Computed values

A surface Zr atom (bonded to 6 O, and to F of the adsorbate; 1.1 Å below the adsorbate-free surface's top heavy atom) beside intact adsorbed CHF3 on bare monoclinic ZrO2(-111) (coverage 0.75 per nm²) was studied in r2SCAN on r2SCAN+rVV10 geometries, where its ground-state Bader charge of Zr equals 2.65 e and its Zr Bader charge (core-hole state, incl. hole charge) equals 2.69 e.